DFT results

[DFT-r2SCAN] Ho3TaO7 (space group C2221): mean on site force constant (Ho) = 224 N/m, mean on site force constant (Ta) = 516 N/m, mean on site force constant (O) = 207 N/m
[DFT-r2SCAN] GeAs2O7 (space group No. 2): mean on site force constant (Ge) = 422 N/m, mean on site force constant (As) = 778 N/m, mean on site force constant (O) = 305 N/m